{"compound": "monoclinic AgPb₂ClBr₄", "space_group": "No. 12", "system": "In_Pb, 1 of 6 replaced", "method": "vdW-DF-cx", "net spin magnetisation per cell [μ_B]": 0.993, "largest local magnetic moment (spin contribution) [μ_B]": 0.316}